crystal, space group, case, functional, remark, result
hexagonal Mn2Ti(0001) surface, P63/mmc, "top layer half a plane of Mn, then Ti", DFT-r2SCAN, -, scalar surface stress ½ Tr f (positive if tensile) -1.1 N/m
orthorhombic ZnPtY(210) surface, Pnma, "top layer Pt, then Y", DFT-r2SCAN, -, outward relaxation of surface Pt atoms relative to the slab center -0.22 Å
monoclinic Ag3LaP2S8, C2/c, "interstitial hydrogen (H_{i}), in the growth that favours it most", r2SCAN with HSE06 band edges, -, formation energy at the VBM for charge state +1 0.12 eV; formation energy at the VBM for charge state 0 2.19 eV; formation energy at the VBM for charge state -1 3.63 eV
BaGeOF4, Pbcm, Al on Ge's site, r2SCAN with HSE06 band edges, further charges may be stable, "PL FWHM (300 K, electron capture, initial charge 0) 0.78 eV"
Egyptian blue (calcium copper tetrasilicate), -, "(001) slab, top layer half a plane of Ca, then CuO4, from the bulk band edges", DFT-HSE06, -, ionisation energy 5.96 eV
corundum aluminum(III) oxide, -, "diffusion of oxygen-site carbon via oxygen vacancies, charge state -2", RPA+ on r2SCAN's orbitals, At the highest saddle the closed shell isn't the lowest electronic state; this method missed its lab check, E_m (3D) 5.09 eV
tetragonal BeZn2MgO4(101) surface, I-42m, "top layer half a plane of Be, then O, from the bulk band edges", DFT-HSE06, -, ionisation energy 7.31 eV
Heusler InTiCu2(111) surface, Fm-3m, "top layer In, then Cu", DFT-r2SCAN, -, E_vac − E_F 4.28 eV